Calculated properties

[r2SCAN+rVV10] otherwise clean silicon(001)-2×1, strained by +3.0% in-plane, reaction PH2* → PH* + H* (decomposition of an adsorbed fragment; the group's H moves to a surface Si atom that is two bonds from its site, and its P atom bonds to a surface Si atom that is two bonds from its site) at the two atoms of one dimer (Si-PH2 and Si-H), A = 2.51 nm² per surface cell (remark: this method missed its lab check on barriers; a bare dimer is flat rather than buckled in some state; a spin crossing wasn't calculated; on this stretched face a flat dimer may be lower): activation barrier from the start of the path = 0.82 eV, energetic span of the reaction path (largest rise from any state to a later one) = 0.82 eV
[rev-vdW-DF2//r2SCAN+rVV10] OH-terminated SiO2(101) (α-cristobalite, single silanols, 4.9 OH nm⁻²), etch step (*O)3Si(CH3) + HF(g) + H2O(g) → (*O)2SiF(CH3) + *OH + H2O(g) (HF breaking the Si-O back bond, with H2O as the proton's relay), simulation cell of 1.63 nm² (remark: r2SCAN+rVV10 missed its lab check on barriers): activation barrier relative to the adsorbed reactants = 1.68 eV, energy of the transition state with respect to the infinitely separated reactants = 0.36 eV, backward barrier from a reaction intermediate = 0.12 eV
[r2SCAN+rVV10] clean TiN(100) surface, reaction Ru(tmm)(CO)3 → Ru(tmm)(CO)2* + CO* (Ru(tmm)(CO)3 = tricarbonyl(trimethylenemethane)ruthenium) at a full inhibitor layer of hexanethiol (bound by HexSH → C6H13S* + ½ H2; 5.6 per nm²), A = 1.78 nm² per cell (remark: not checked against measurements; from a constrained structure, not a true saddle; its electronic state is in doubt; other bonds change too): activation energy from the adsorbed state = 7.22 eV
[ωB97M-V//r2SCAN+rVV10] amorphous HfO2 with 6.7 OH per nm², reaction O-H* + Ru(PhEt)(Et-chd) → O-Ru(Et-chd)(PhEt·H)* (Ru(PhEt)(Et-chd) = (1-ethyl-1,4-cyclohexadiene)(ethylbenzene)ruthenium), 1.19 nm² cell (remark: r2SCAN+rVV10 missed its lab check on barriers; a lower path may exist; crowded by its periodic images; one patch of a glass that a learned potential made): activation energy from the adsorbed state = 2.39 eV, energy of the transition state with respect to the separated reactants = 0.85 eV
[rev-vdW-DF2//r2SCAN+rVV10] clean strained Si(001)-(2×1), ε∥ = −1.5%, reaction Sn (adatom) + Si (top layer) → Sn (top layer) + Si (adatom) (an adatom's exchange into the top layer), A = 2.29 nm² per surface cell (remark: not checked against measurements; a bare dimer is flat rather than buckled in some state; a spin crossing wasn't calculated; its electronic state is in doubt): activation energy from an intermediate = 1.07 eV, reverse barrier = 0.98 eV, energetic span of the reaction path (largest rise from any state to a later one) = 1.23 eV
[rev-vdW-DF2//r2SCAN+rVV10] amorphous Si3N4 surface with 4.3 NH2 nm⁻² and 4.3 NH nm⁻², reaction N-H* + SiH3(NiPr2) → N-SiH2(NiPr2)* + H2 (SiH3(NiPr2) = (diisopropylamino)silane), A = 1.16 nm² per cell (remark: r2SCAN+rVV10 missed its lab check on barriers; a lower path may exist; its edge-sharing tetrahedra may be unusually reactive; one patch of a glass that a learned potential made; the slab has a lower form): activation energy from the adsorbed state = 1.28 eV, energy of the transition state with respect to the separated reactants = 0.68 eV
[r2SCAN+rVV10] Ge(110)-H surface, reaction SiHCl3(g) + H* → SiHCl2* + HCl(g) (exchange with a surface group; the two bonds swap partners) at a surface Ge atom, A = 1.36 nm² per surface cell (remark: not checked against measurements): activation barrier relative to the adsorbed state = 2.20 eV, ETS − E(separated reactants) = 1.93 eV, reverse barrier from the adsorbed products = 1.51 eV, Ea,overall incl. desorption (largest energy increase from any state to a later one) = 2.20 eV
[rev-vdW-DF2//r2SCAN+rVV10] unmodified (10-10) surface of B4-type (wurtzite) ZnO, ligand transfer O* + NbF5 → O-NbF4* + F*, which hands F to a top Zn atom (originally bonded to 3 O), surface area of 1.34 nm² per cell (remark: not checked against measurements; a higher saddle may lie on the way): activation barrier relative to the adsorbed state = 0.54 eV, ETS − E_separated reactants = -1.81 eV, reverse barrier = 0.25 eV
[HSE06-D3(BJ)//r2SCAN+rVV10] (2×1)-reconstructed Si0.5Ge0.5(100) with each dimer atom capped by one H, reaction PH3 → PH2* + H* (opening one of the surface's Si-Ge bonds), A = 1.22 nm² per cell (remark: r2SCAN+rVV10 missed its lab check on barriers; one random arrangement of the alloy): activation energy from the adsorbed state = 1.57 eV, energy of the transition state with respect to the separated reactants = 1.24 eV
[r2SCAN+rVV10] amorphous MoO3, OH coverage 4.1 nm⁻² (native MoOx model), reaction Hf(OtBu)4 → Hf(OtBu)3* + OtBu* (Hf(OtBu)4 = tetrakis(tert-butoxo)hafnium), A = 1.46 nm² per cell (remark: this method missed its lab check on barriers; from a constrained structure, not a true saddle; one patch of a glass that a learned potential made): activation energy from the adsorbed state = 0.26 eV, energy of the transition state with respect to the separated reactants = -1.15 eV
[ωB97M-V//r2SCAN+rVV10] hydroxylated monoclinic ZrO2(-111), with 4.5 bridging OH per nm², reaction O-H* + Ru(PhEt)(Et-chd) → O-Ru(PhEt)(Et-chd·H)* (Ru(PhEt)(Et-chd) = (1-ethyl-1,4-cyclohexadiene)(ethylbenzene)ruthenium), 1.33 nm² cell (remark: r2SCAN+rVV10 missed its lab check on barriers; a lower path may exist): activation energy from the adsorbed state = 1.45 eV, energy of the transition state with respect to the separated reactants = 0.21 eV
[rev-vdW-DF2//r2SCAN+rVV10] otherwise clean Si0.25Ge0.75(001)-(2×1) coherently strained to Si (−3.0% strain), reaction H* + H* → H2(g) (recombinative desorption) at the two atoms of one dimer (Si-H and Si-H), A = 2.36 nm² per surface cell (remark: r2SCAN+rVV10 missed its lab check on barriers; one random arrangement of the alloy): Ea = 2.26 eV, reverse barrier from the adsorbed products = 0.68 eV
[rev-vdW-DF2//r2SCAN+rVV10] HfF4(100), ligand transfer F* + SiCl(CH3)3 → Cl* + SiF(CH3)3, which hands Cl to a top Hf atom (originally bonded to 6 F), 1.52 nm² cell (remark: r2SCAN+rVV10 missed its lab check on barriers): activation barrier relative to the adsorbed state = 0.95 eV, ETS − E_separated reactants = 0.05 eV, reverse barrier from the adsorbed products = 0.90 eV, Ea,overall (largest rise from any state to a later one, incl. desorption) = 0.95 eV
[rev-vdW-DF2//r2SCAN+rVV10] Si(001)-(2×1):H surface, apart from the reacting sites, reaction SiHCl3(g) → SiHCl2* + Cl* (dissociative adsorption; SiHCl2 goes to the Si atom and Cl to the Sb atom) at the two atoms of one dimer (bare Si and bare Sb), A = 2.36 nm² per surface cell (remark: r2SCAN+rVV10 missed its lab check on barriers; a lower path may exist; other bonds change too; the surface rearranged as it relaxed): activation barrier from the start of the path = 0.78 eV, ETS − E(separated reactants) = 0.41 eV, reverse barrier = 0.55 eV, energetic span of the reaction path (largest rise from any state to a later one) = 0.78 eV
[r2SCAN+rVV10] clean anatase TiO2 (001) slab, etch step *TiF + HF(g) → *TiF-F + H (on 1 OH) (HF splitting its H-F bond; once the site has reacted with 1 HF), surface area of 1.28 nm² per cell (remark: not checked against measurements; a barrierless path may exist; a lower path may exist): activation barrier relative to the adsorbed state = 0.88 eV, ETS − E_separated reactants = 0.11 eV, reverse barrier = 1.14 eV
[optB88-vdW//r2SCAN+rVV10] amorphous Al2O3 (7.2 OH per nm²) that has undergone O-H* + MoOCl4 → O-MoOCl3* + HCl, reaction MoOCl3* + H2 → MoHOCl2* + HCl, A = 1.11 nm² per cell (remark: not checked against measurements; one patch of a glass that a learned potential made; the slab has a lower form): activation energy from the adsorbed state = 1.07 eV, energy of the transition state with respect to the separated reactants = 0.94 eV, energy of the adsorbed products relative to the separated reactants = 0.71 eV, energy of the separated products relative to the separated reactants = 1.11 eV, byproduct desorption energy, E_des = 0.40 eV